{"compound": "elemental silicon", "system": "substitutional beryllium, charge -1, spin 1/2, about Cs symmetry, nucleus: Si with 4 Si at 2.36 to 2.37 Å, 3.91 Å from the atom with the most spin", "method": "PBEsol on HSE06 geometries", "remark": "probably depends on the cell's size; the isotropic part lacks core polarization", "isotropic ²⁹Si hyperfine coupling a [MHz]": -4.98, "axial ²⁹Si hyperfine coupling b (A∥ = a + 2b) [MHz]": -2.93}
{"compound": "4H-SiC", "space_group": "P63mc", "system": "B on Si's site next to Ge on Si's site, 4H polytype, charge 0, spin 1/2, on the hexagonal site of Si and the hexagonal site of Si, about C1 symmetry, nucleus: Si with 4 C at 1.86 to 1.90 Å, 1.86 Å from the atom with the most spin", "method": "DD-PBE0 on HSE06 geometries", "remark": "the isotropic part lacks core polarization", "isotropic ²⁹Si hyperfine coupling a [MHz]": 25.6, "axial ²⁹Si hyperfine coupling b (A∥ = a + 2b) [MHz]": 0.61}
{"compound": "β-trisilicon tetranitride", "system": "rhenium-for-silicon substitution, charge 0, spin 1/2, about Cs symmetry, nucleus: Si with 4 N at 1.69 to 1.74 Å, 3.03 Å from the atom with the most spin, mean of 2 alike", "method": "HSE06", "remark": "the isotropic part lacks core polarization", "isotropic ²⁹Si hyperfine coupling a [MHz]": 3.90, "axial ²⁹Si hyperfine coupling b (A∥ = a + 2b) [MHz]": -0.66}
{"compound": "zircon-type hafnium(IV) silicate", "system": "nickel-for-hafnium substitution, charge 0, spin 1, about C1 symmetry, nucleus: Si with 4 O at 1.61 to 1.64 Å, 3.58 Å from the atom with the most spin", "method": "HSE06", "remark": "the isotropic part lacks core polarization", "isotropic ²⁹Si hyperfine coupling a [MHz]": -5.35, "axial ²⁹Si hyperfine coupling b (A∥ = a + 2b) [MHz]": -0.75}
{"compound": "α-quartz silicon(IV) oxide", "system": "hafnium-for-silicon substitution next to an arsenic-for-silicon substitution, charge 0, spin 1/2, about C1 symmetry, nucleus: Si with 4 O at 1.61 to 1.62 Å, 3.11 Å from the atom with the most spin", "method": "r2SCAN on HSE06 geometries", "remark": "this charge is never the stable one; the isotropic part lacks core polarization", "isotropic ²⁹Si hyperfine coupling a [MHz]": -17.1, "axial ²⁹Si hyperfine coupling b (A∥ = a + 2b) [MHz]": -2.79}
{"compound": "zinc-blende SiGe", "space_group": "F-43m", "system": "interstitial vanadium (V, which isn't a vacancy), an ordered alloy, charge +2, spin 3/2, about Td symmetry, nucleus: Si with 4 Ge at 2.39 to 2.47 Å and 1 V at 2.51 Å, 2.51 Å from the atom with the most spin, mean of 4 alike", "method": "PBEsol on HSE06 geometries", "remark": "the isotropic part lacks core polarization", "isotropic ²⁹Si hyperfine coupling a [MHz]": 7.64, "axial ²⁹Si hyperfine coupling b (A∥ = a + 2b) [MHz]": 0.02}
{"compound": "zinc-blende boron nitride", "system": "nitrogen monovacancy next to a silicon-for-boron substitution, charge 0, spin 1, about C3v symmetry, nucleus: Si with 3 N at 1.85 Å and 3 B at 2.18 Å, part of the defect and with the most spin", "method": "r2SCAN on HSE06 geometries", "remark": "the isotropic part lacks core polarization", "isotropic ²⁹Si hyperfine coupling a [MHz]": 46.8, "axial ²⁹Si hyperfine coupling b (A∥ = a + 2b) [MHz]": 13.4}
{"compound": "aluminium nitride", "system": "silicon-for-aluminum substitution next to a germanium-for-aluminum substitution, charge +1, spin 1/2, about Cs symmetry, nucleus: Si with 4 N at 1.72 to 1.80 Å, part of the defect, 3.22 Å from the atom with the most spin", "method": "r2SCAN on HSE06 geometries", "remark": "this charge is never the stable one; the isotropic part lacks core polarization", "isotropic ²⁹Si hyperfine coupling a [MHz]": -2.21, "axial ²⁹Si hyperfine coupling b (A∥ = a + 2b) [MHz]": -3.36}